rev-vdW-DF2 gives NiCl adsorbed on Al/Ni-terminated NiAl(110) precovered with 6.4 CH per nm² (0.94 nm² cell) (remark: the surface itself rearranges; the layer rearranges into a lower form than its reference) a shortest Ni-Al distance (adsorbate Ni, surface Al) of 2.33 Å, a shortest nickel-nickel bond from adsorbate to surface of 2.41 Å, a shortest Cl-Ni distance (adsorbate Cl, surface Ni) of 2.53 Å and a nickel–chlorine bond length in the adsorbate of 2.19 Å.
harmonic transition-state theory on r2SCAN+rVV10//rev-vdW-DF2 gives the reaction step from MoCl$_5$* and AlH$_3$* to AlH$_3$Cl* and MoCl$_4$* on the Mo(110) facet (remark: the same calculation in rev-vdW-DF2 missed its lab check on barriers; only an estimate, as no saddle converged) a log10 of the forward rate constant in site⁻¹ s⁻¹ at 200 °C and unit coverages of 6.0, a log10 of the forward rate constant in site⁻¹ s⁻¹ at 300 °C and unit coverages of 7.2 and a log10 of the forward rate constant in site⁻¹ s⁻¹ at 400 °C and unit coverages of 8.0.